Calculated properties

monoclinic RbBiGeS4 (P21/c, No. 14) / B3LYP (remark: it relaxed far from the starting structure) / calculated band gap E_g: 3.61 eV [experiment: RbBiGeS4 (monoclinic): band gap = 2.23 eV]